First-principles data

compound  space group  case  method  result  measured
monoclinic Ta$_{2}$Ti$_{2}$O$_{9}$  C2/m  -  r2SCAN meta-GGA  volume 14.2 Å³ per atom  -
LaSb2O  Pmn21  -  r2SCAN meta-GGA  volume 26.2 Å³ per atom  -
Rb3CuO2F2  Pmma  -  r2SCAN+rVV10  net moment 0.00 μB per atom  -
monoclinic Mg$_{2}$LiGeP$_{3}$  Cc  -  r2SCAN meta-GGA  net moment 0.00 μB per atom  -
orthorhombic Pd$_{2}$Mn  Pnma  -  r2SCAN meta-GGA  largest atomic moment 4.16 μB; magnetisation 0.00 T; size of the spin polarisation at Fermi level 0.00 %; lead of parallel spins over the best other order -88 meV per magnetic atom  ordered moment 4 μB (orthorhombic, powder, for Mn, sample with 32 at% Mn, neutron diffraction)
trigonal MoGeSi (11$\bar{2}$1) surface  P3$_{2}$12  -  r2SCAN meta-GGA  surface energy 1.62 J/m²  -
CrMnSi4  P6222  -  r2SCAN meta-GGA  energy of formation -0.18 eV per atom  -
tetragonal ordered MgSe$_{0.5}$S$_{0.5}$  P$\bar{4}$m2  temperature: 300, mass of: Mg, mass: 45.0  Boltzmann equation in PET-MAD, on a structure that the potential relaxed and DFT didn't, with Mg's mass set to 45  share of the lattice thermal conductivity that is tunnelling between modes at 300 K by the Boltzmann equation in a learned potential, with one element's mass changed 0.36 %; share of the heat-carrying phonons' scattering that is by four-phonon collisions at 300 K by the Boltzmann equation in a learned potential, with one element's mass changed 9.8 %; free path beyond which half of the heat is carried at 300 K by the Boltzmann equation in a learned potential, with one element's mass changed 72.5 nm; lattice thermal conductivity along a at 300 K by the Boltzmann equation in a learned potential, with one element's mass changed 18.50 W/(m K); lattice thermal conductivity along b at 300 K by the Boltzmann equation in a learned potential, with one element's mass changed 18.50 W/(m K); lattice thermal conductivity along c at 300 K by the Boltzmann equation in a learned potential, with one element's mass changed 15.16 W/(m K)  -
trigonal CuGe$_{3}$Si  P$\bar{3}$m1  gap: HSE06, wavelength: 365, period: 100, width: 30, height: 150  Meep, on r2SCAN  wire-grid extinction ratio at 365 nm 50.9 dB; wire-grid transmittance at 365 nm 59 %  -
monoclinic Al$_{3}$YO$_{6}$  C2/m  temperature: 300, grain: 20  r2SCAN meta-GGA  lattice thermal conductivity along c at 300 K by the Boltzmann equation in r2SCAN 14.04 W/(m K)  -
tetragonal BiHgSrNa  P4/nmm  -  HSE06 hybrid DFT  theoretical band gap 0.71 eV  -
monoclinic lithium beryllium silicate  P2$_{1}$/c  -  HSE06 hybrid DFT  theoretical least direct gap 7.74 eV  -
cubic La$_{3}$NaO$_{4}$  Pm$\bar{3}$m  -  r2SCAN meta-GGA  least plasma energy over polarisations 4.77 eV; ratio of the second-greatest to the greatest of the three principal plasma energies 1; share of sunlight that a flat surface absorbs 41 %; transmittance of daylight through a film 10 nm thick 91 %; plasmonic quality −ε1/ε2 at 633 nm 1.84; reflectance at 633 nm 65 %  -
RbRh5S8  C2/m  -  r2SCAN meta-GGA  net moment 0.00 μB per atom  -
Ba3VO5  I4/mcm  -  r2SCAN+U  bulk modulus 77 GPa  -
monoclinic AlCrO$_{4}$H$_{2}$  Pm  -  r2SCAN+U  shear modulus 134 GPa; Young's modulus 322 GPa  -
VBO4  I-4  -  r2SCAN+U  volume 13.9 Å³ per atom  -
monoclinic Ga$_{2}$InSb$_{3}$  Cc  -  HSE06 hybrid DFT  theoretical least direct gap 0.65 eV  -
orthorhombic HfB$_{2}$O$_{5}$  Pmn2$_{1}$  -  r2SCAN meta-GGA  density 6.35 g/cm³; energy above competing phases 102 meV/atom; cohesive energy 7.06 eV/atom  -
monoclinic In$_{4}$ScS$_{7}$  C2/m  -  r2SCAN+rVV10  spin polarisation of the current, negative for the minority spin 0.00 %; root-mean-square Fermi velocity 3.39 10⁵ m/s; lowest plasma frequency of any direction 0.97 eV; resistivity times mean free path 49.3 10⁻¹⁶ Ω m²; resistivity times mean free path, along the best axis 30.7 10⁻¹⁶ Ω m²; resistivity times mean free path, along the worst axis 147.1 10⁻¹⁶ Ω m²  -
tetragonal Ga$_{4}$GeSe$_{4}$  I$\bar{4}$  -  r2SCAN+rVV10  volume 24.1 Å³ per atom  -
orthorhombic SnHfGeS$_{4}$  Pnma  carriers: electrons  HSE06 with spin-orbit coupling where it matters, at 300 K  density-of-states mass of the electrons in HSE06 3.16 mₑ  -
monoclinic B$_{3}$N$_{3}$H$_{2}$  P2$_{1}$/m  -  r2SCAN+rVV10  shear modulus 32 GPa; Young's modulus 81 GPa  -
hexagonal GaCaC$_{3}$  P6/mmm  -  r2SCAN meta-GGA  volume 13.9 Å³ per atom  -
PdSe2  C2/c  -  HSE06 hybrid DFT  net moment 0.00 μB per atom  -
CaGd2ThAs4  Cmmm  -  r2SCAN+rVV10  volume 26.2 Å³ per atom  -
trigonal Ga$_{2}$Hg  P$\bar{3}$m1  -  r2SCAN+rVV10  volume 19.9 Å³ per atom  -
rhombohedral InSc$_{3}$O$_{6}$  R3  -  HSE06 hybrid DFT  theoretical least direct gap 5.67 eV  -
Na4MoO5  P21/c  temperature: 300  Boltzmann equation in PET-MAD, on a structure that the potential relaxed and DFT didn't  mean lattice thermal conductivity at 300 K by the Boltzmann equation in a learned potential 1.83 W/(m K); lattice thermal conductivity in its best direction at 300 K by the Boltzmann equation in a learned potential 1.98 W/(m K); lattice thermal conductivity in its worst direction at 300 K by the Boltzmann equation in a learned potential 1.60 W/(m K); ratio of the best direction's lattice thermal conductivity to the worst's at 300 K by the Boltzmann equation in a learned potential 1.23; mean lattice thermal conductivity with one isotope of each element at 300 K by the Boltzmann equation in a learned potential 1.84 W/(m K); mean width of the phonons, as a share of their frequency, at 300 K by the Boltzmann equation in a learned potential 4.20 %  -
Mg4Pt4GeSb3  P-43m  -  r2SCAN+rVV10  shear modulus 39 GPa; Young's modulus 104 GPa  -
hexagonal GaZnLi  P6$_{3}$/mmc  -  r2SCAN, for the best-conducting or the mean polarisation  energy of the lowest plasmon for the best-conducting or the mean polarisation 12.82 eV  -
orthorhombic CoCsO$_{2}$  Cmcm  -  r2SCAN+U  volume 22.2 Å³ per atom  -